polar orthorhombic (Pca21) HfO2 with Ba on 6.25% of the cation sites and compensating vacancies on 3.12% of the O sites, ε_biax = 0%, (111) film, one Hf30Ba2O62 SQS, monodomain, axes: 1 long, 3 along P (P = 0 in fluorite) by DFT-LDA (remark: not checked against measurements) => elastic modulus C44 91 GPa, elastic modulus C55 87 GPa, elastic modulus C66 114 GPa
polar Pca2₁ Hf0.5Zr0.5O2 with cation-site fractions of 6.25% Y and 6.25% P, fully relaxed, one Hf14Zr14Y2P2O64 special quasirandom structure (SQS), single-domain, x_1 along the long axis and x_3 along P, with P referenced to fluorite by DFT-LDA (remark: not checked against measurements) => elastic modulus C44 77 GPa, elastic modulus C55 70 GPa, elastic modulus C66 103 GPa